aqueous [Sn(NH₃)₂(H₂O)₂]²⁺ ion, seesaw, singlet | B3LYP-D4/C-PCM with 12 explicit outer waters | average bond distance between tin and ammine nitrogen: 2.321 Å | mean Sn–O(aqua) distance: 2.502 Å | number of hydrogen bonds donated to outer-sphere water molecules: 6 | number of H-bonds accepted from outer-shell waters: 1